DFT results

* one Mo atom on free-standing monolayer 1H-MoS2 with a 21.8° tilt boundary of pentagons and heptagons, with Mo-Mo bonds: r2SCAN+rVV10 (remark: this method missed its lab check) adsorption energy at the most stable site, relative to the isolated atom (positive = bound) 4.80 eV, energy of the transition state for crossing the sheet, with the free atom as zero -4.18 eV, most favorable site energy measured from bulk molybdenum 1.19 eV, saddle-point energy for Mo permeation through the sheet, relative to bulk Mo 1.82 eV, ΔE<sub>min</sub> (ref. adatom on pristine sheet) -3.62 eV, saddle-point energy for permeation through the sheet, relative to an adatom on the pristine sheet -3.00 eV
* one Ru atom on suspended single-layer 1H-WSe<sub>2</sub> with two adjacent Se2 double vacancies, each an empty column: rev-vdW-DF2 on r2SCAN+rVV10 geometries (remark: the same calculation in r2SCAN+rVV10 missed its lab check) adsorption energy at the most stable site, relative to the isolated atom (positive = bound) 5.44 eV, energy of the transition state for crossing the sheet, with the free atom as zero -5.35 eV, ΔE<sub>min</sub> (ref. adatom on pristine sheet) -2.93 eV, saddle-point energy for permeation through the sheet, relative to an adatom on the pristine sheet -2.84 eV
* one Ti atom on free-standing monolayer 1H-WSe2 with two Se vacancies, one in each face and as close as they can be: RPBE on r2SCAN+rVV10 geometries (remark: the same calculation in r2SCAN+rVV10 missed its lab check) adsorption energy at the most stable site, relative to the isolated atom (positive = bound) 3.98 eV, energy of the transition state for crossing the sheet, with the free atom as zero -1.47 eV, ΔE<sub>min</sub> (ref. adatom on pristine sheet) -2.80 eV, saddle-point energy for permeation through the sheet, relative to an adatom on the pristine sheet -0.29 eV
* one Ta atom on a perfect, vacancy-free 1T-PtS<sub>2</sub> ML sheet (freestanding): HSE06+rVV10 on r2SCAN+rVV10 geometries (remark: the same calculation in r2SCAN+rVV10 missed its lab check; may not be converged) adsorption energy at the most stable site, relative to the isolated atom (positive = bound) 7.70 eV, energy of the transition state for crossing the sheet, with the free atom as zero -4.57 eV
* unsupported defect-free monolayer hexagonal BN carrying a single bromine atom: r2SCAN+rVV10 (remark: barely checked against measurements) adsorption energy at the most favorable site (isolated-atom reference, positive if exothermic) 0.52 eV, energy relative to ½ Br2 (at its deepest site) 0.63 eV
* single Ru atom on freestanding 1H-phase TaS<sub>2</sub> monolayer with two S vacancies on opposite faces at nearest sites: RPBE on rev-vdW-DF2 geometries (remark: the same calculation in r2SCAN+rVV10 missed its lab check) adsorption energy at the most stable site, relative to the isolated atom (positive = bound) 6.07 eV, energy of the transition state for crossing the sheet, with the free atom as zero -3.78 eV, ΔE<sub>min</sub> (ref. adatom on pristine sheet) -1.97 eV, saddle-point energy for permeation through the sheet, relative to an adatom on the pristine sheet 0.32 eV
* single Cs atom on suspended graphene with a hexavacancy (one C6 ring missing) whose 6 rim atoms are each saturated with one F: HSE06+rVV10 on r2SCAN+rVV10 geometries (remark: the same calculation in r2SCAN+rVV10 missed its lab check) adsorption energy at the most stable site, relative to the isolated atom (positive = bound) 1.79 eV, energy of the transition state for crossing the sheet, with the free atom as zero 1.75 eV, ΔE<sub>min</sub> (ref. adatom on pristine sheet) -0.14 eV, saddle-point energy for permeation through the sheet, relative to an adatom on the pristine sheet 3.40 eV
* single Ru adatom on free-standing monolayer h-BN with one B monovacancy under 2% biaxial tensile strain: r2SCAN+rVV10 (remark: this method missed its lab check) adsorption energy at the most stable site, relative to the isolated atom (positive = bound) 8.80 eV, energy of the transition state for crossing the sheet, with the free atom as zero -7.22 eV, most favorable site energy measured from bulk ruthenium -2.13 eV, saddle-point energy for Ru permeation through the sheet, relative to bulk Ru -0.55 eV, ΔE<sub>min</sub> (ref. adatom on pristine sheet) -7.72 eV, saddle-point energy for permeation through the sheet, relative to an adatom on the pristine sheet -6.15 eV
* one Pd atom on a free-standing h-BN monolayer with a four-atom vacancy (one N atom plus its three nearest neighbors removed): HSE06+rVV10 on r2SCAN+rVV10 geometries (remark: the same calculation in r2SCAN+rVV10 missed its lab check) adsorption energy at the most stable site, relative to the isolated atom (positive = bound) 5.49 eV, ΔE<sub>min</sub> (ref. adatom on pristine sheet) -4.50 eV
* one Cu atom on free-standing monolayer 1H-MoS<sub>2</sub> with one S vacancy in the top face, under 2% biaxial tensile strain: HSE06+rVV10 on r2SCAN+rVV10 geometries (remark: the same calculation in r2SCAN+rVV10 missed its lab check) adsorption energy at the most stable site, relative to the isolated atom (positive = bound) 3.28 eV, energy of the transition state for crossing the sheet, with the free atom as zero 0.40 eV, ΔE<sub>min</sub> (ref. adatom on pristine sheet) -1.65 eV, saddle-point energy for permeation through the sheet, relative to an adatom on the pristine sheet 2.04 eV
* one Li atom on free-standing monolayer graphene with a single C vacancy at 4% biaxial stretching: r2SCAN+rVV10 (remark: this method missed its lab check) adsorption energy at the most stable site, relative to the isolated atom (positive = bound) 3.24 eV, energy of the transition state for crossing the sheet, with the free atom as zero -1.53 eV, most favorable site energy measured from bulk lithium -1.62 eV, saddle-point energy for Li permeation through the sheet, relative to bulk Li 0.09 eV, ΔE<sub>min</sub> (ref. adatom on pristine sheet) -1.48 eV, saddle-point energy for permeation through the sheet, relative to an adatom on the pristine sheet 0.23 eV
* lone sodium adatom on suspended monolayer 1H-MoTe<sub>2</sub> with a molybdenum monovacancy: HSE06+rVV10 on r2SCAN+rVV10 geometries (remark: the same calculation in r2SCAN+rVV10 missed its lab check) adsorption energy at the most stable site, relative to the isolated atom (positive = bound) 2.04 eV, energy of the transition state for crossing the sheet, with the free atom as zero -0.70 eV, ΔE<sub>min</sub> (ref. adatom on pristine sheet) -0.87 eV, saddle-point energy for permeation through the sheet, relative to an adatom on the pristine sheet 0.47 eV
* one Au atom on free-standing monolayer 1T-TiS2 with one S vacancy in the upper face: HSE06+rVV10 on r2SCAN+rVV10 geometries (remark: the same calculation in r2SCAN+rVV10 missed its lab check) adsorption energy at the most stable site, relative to the isolated atom (positive = bound) 3.00 eV, energy of the transition state for crossing the sheet, with the free atom as zero -0.57 eV, ΔE<sub>min</sub> (ref. adatom on pristine sheet) -1.52 eV, saddle-point energy for permeation through the sheet, relative to an adatom on the pristine sheet 0.92 eV
* one W atom on suspended single-layer 1T-HfS<sub>2</sub> with a closest-spaced pair of V_S, one per face: rev-vdW-DF2 on r2SCAN+rVV10 geometries (remark: the same calculation in r2SCAN+rVV10 missed its lab check) adsorption energy at the most stable site, relative to the isolated atom (positive = bound) 5.71 eV, energy of the transition state for crossing the sheet, with the free atom as zero -4.32 eV, ΔE<sub>min</sub> (ref. adatom on pristine sheet) -0.54 eV, saddle-point energy for permeation through the sheet, relative to an adatom on the pristine sheet 0.85 eV
* Li adatom on freestanding 1H-MoS<sub>2</sub> (monolayer) with a triple S-column vacancy around one ring: r2SCAN+rVV10 (remark: this method missed its lab check) adsorption energy at the most stable site, relative to the isolated atom (positive = bound) 3.21 eV, energy of the transition state for crossing the sheet, with the free atom as zero -0.50 eV, most favorable site energy measured from bulk lithium -1.58 eV, saddle-point energy for Li permeation through the sheet, relative to bulk Li 1.13 eV, ΔE<sub>min</sub> (ref. adatom on pristine sheet) -1.30 eV, saddle-point energy for permeation through the sheet, relative to an adatom on the pristine sheet 1.41 eV
* Ru (space group P6<sub>3</sub>/mmc), pair of substitutional aluminum (replacing ruthenium) and interstitial hydrogen atoms, separated by 2.02 Å, 4 host atoms adjacent to both, 5 Ru around H, 96-site supercell: r2SCAN (remark: not checked against measurements) binding energy (positive for attraction) -0.053 eV
* lone aluminum atom on a free-standing one-layer 1T-PtSe<sub>2</sub> membrane with one missing Se atom in the top face: rev-vdW-DF2 on r2SCAN+rVV10 geometries (remark: the same calculation in r2SCAN+rVV10 missed its lab check; may not be converged) adsorption energy at the most stable site, relative to the isolated atom (positive = bound) 4.27 eV, energy of the transition state for crossing the sheet, with the free atom as zero -1.89 eV, ΔE<sub>min</sub> (ref. adatom on pristine sheet) -2.39 eV, saddle-point energy for permeation through the sheet, relative to an adatom on the pristine sheet -0.01 eV
* one Zn atom on free-standing monolayer 1H-WS2 with one W vacancy: HSE06+rVV10 on r2SCAN+rVV10 geometries (remark: the same calculation in r2SCAN+rVV10 missed its lab check) adsorption energy at the most stable site, relative to the isolated atom (positive = bound) 3.77 eV, ΔE<sub>min</sub> (ref. adatom on pristine sheet) -3.57 eV
* one Fe atom on suspended single-layer 1H-MoSe<sub>2</sub> with two adjacent Se2 double vacancies, each an empty column: HSE06+rVV10 on r2SCAN+rVV10 geometries (remark: the same calculation in r2SCAN+rVV10 missed its lab check) adsorption energy at the most stable site, relative to the isolated atom (positive = bound) 3.71 eV, energy of the transition state for crossing the sheet, with the free atom as zero -3.23 eV, ΔE<sub>min</sub> (ref. adatom on pristine sheet) -2.98 eV, saddle-point energy for permeation through the sheet, relative to an adatom on the pristine sheet -2.49 eV
* isolated Al atom on suspended defect-free single-layer 2H-MoS<sub>2</sub>, strained 4% biaxially in tension: rev-vdW-DF2 on r2SCAN+rVV10 geometries (remark: the same calculation in r2SCAN+rVV10 missed its lab check) adsorption energy at the most stable site, relative to the isolated atom (positive = bound) 2.08 eV, energy of the transition state for crossing the sheet, with the free atom as zero 0.32 eV
* Rh (space group Fm-3m), C-C pair (interstitial C), 108-site supercell, 2.88 Å apart, sharing 2 host neighbours, each C beside 6 Rh: r2SCAN (remark: not checked against measurements) binding energy (positive for attraction) -0.187 eV
* one Ni atom on free-standing monolayer h-BN with a 21.8° tilt boundary of pentagons and heptagons, with N-N bonds: HSE06+rVV10 on r2SCAN+rVV10 geometries (remark: the same calculation in r2SCAN+rVV10 missed its lab check) adsorption energy at the most stable site, relative to the isolated atom (positive = bound) 1.30 eV, energy of the transition state for crossing the sheet, with the free atom as zero 1.11 eV, ΔE<sub>min</sub> (ref. adatom on pristine sheet) -1.06 eV, saddle-point energy for permeation through the sheet, relative to an adatom on the pristine sheet 1.34 eV
* one W atom on free-standing monolayer h-BN with a single B vacancy, at 6% biaxial tension: RPBE on r2SCAN+rVV10 geometries (remark: the same calculation in r2SCAN+rVV10 missed its lab check) adsorption energy at the most stable site, relative to the isolated atom (positive = bound) 10.08 eV, energy of the transition state for crossing the sheet, with the free atom as zero -9.65 eV, ΔE<sub>min</sub> (ref. adatom on pristine sheet) -10.09 eV, saddle-point energy for permeation through the sheet, relative to an adatom on the pristine sheet -9.66 eV
* one Rh atom on a free-standing pristine NbS<sub>2</sub> monolayer with the trigonal prismatic 1H structure: rev-vdW-DF2 (remark: the same calculation in r2SCAN+rVV10 missed its lab check) adsorption energy at the most stable site, relative to the isolated atom (positive = bound) 5.47 eV, energy of the transition state for crossing the sheet, with the free atom as zero -2.79 eV, most favorable site energy measured from bulk rhodium 0.64 eV, saddle-point energy for Rh permeation through the sheet, relative to bulk Rh 3.33 eV
* one In atom on a free-standing trigonal-prismatic (1H) MoSe<sub>2</sub> monolayer missing one Se atom from its upper face: HSE06+rVV10 on r2SCAN+rVV10 geometries (remark: the same calculation in r2SCAN+rVV10 missed its lab check) adsorption energy at the most stable site, relative to the isolated atom (positive = bound) 2.85 eV, energy of the transition state for crossing the sheet, with the free atom as zero 2.23 eV, ΔE<sub>min</sub> (ref. adatom on pristine sheet) -1.53 eV, saddle-point energy for permeation through the sheet, relative to an adatom on the pristine sheet 3.55 eV
* free-standing monolayer 1H-MoS<sub>2</sub> with a 21.8°, S-S-bonded 5-7 tilt boundary and one adsorbed Ag atom: r2SCAN+rVV10 (remark: this method missed its lab check) adsorption energy at the most stable site, relative to the isolated atom (positive = bound) 1.63 eV, most favorable site energy measured from bulk silver 1.54 eV, ΔE<sub>min</sub> (ref. adatom on pristine sheet) -0.76 eV
* Ag (space group Fm-3m), substitutional Ga-In pair (both on Ag sites), 108-site supercell, pair separation 3.06 Å, lattice-site separation 2.90 Å, 4 common host neighbors: r2SCAN (remark: this method missed its lab check on indium's pairs in Cu and Ag) binding energy (positive for attraction) -0.048 eV
* one Cr atom on suspended single-layer 1T-PtSe<sub>2</sub> with a closest-spaced pair of V_Se, one per face: r2SCAN+rVV10 (remark: this method missed its lab check; a lower state that displaces an atom of the sheet isn't counted) adsorption energy at the most stable site, relative to the isolated atom (positive = bound) 3.70 eV, most favorable site energy measured from bulk chromium 0.05 eV, ΔE<sub>min</sub> (ref. adatom on pristine sheet) -2.02 eV
* one Na atom on a free-standing trigonal-prismatic (1H) MoSe<sub>2</sub> monolayer missing one Se atom from its upper face: RPBE on r2SCAN+rVV10 geometries (remark: the same calculation in r2SCAN+rVV10 missed its lab check) adsorption energy at the most stable site, relative to the isolated atom (positive = bound) 1.78 eV, energy of the transition state for crossing the sheet, with the free atom as zero 3.94 eV, ΔE<sub>min</sub> (ref. adatom on pristine sheet) -1.23 eV, saddle-point energy for permeation through the sheet, relative to an adatom on the pristine sheet 4.48 eV
* one Mo atom on free-standing pristine monolayer h-BN, at 6% biaxial tension: HSE06+rVV10 on r2SCAN+rVV10 geometries (remark: the same calculation in r2SCAN+rVV10 missed its lab check) adsorption energy at the most stable site, relative to the isolated atom (positive = bound) 0.27 eV, energy of the transition state for crossing the sheet, with the free atom as zero 3.19 eV
* one Cu atom on free-standing pristine monolayer 1T-ZrS2: r2SCAN+rVV10 (remark: this method missed its lab check) adsorption energy at the most stable site, relative to the isolated atom (positive = bound) 3.25 eV, most favorable site energy measured from bulk copper 0.88 eV
* one Ga atom on free-standing monolayer 1H-TaS2 with one S vacancy in the upper face: rev-vdW-DF2 (remark: the same calculation in r2SCAN+rVV10 missed its lab check; a site away from the opening is lower) adsorption energy at the most stable site, relative to the isolated atom (positive = bound) 2.78 eV, most favorable site energy measured from bulk gallium -0.12 eV, ΔE<sub>min</sub> (ref. adatom on pristine sheet) 0.46 eV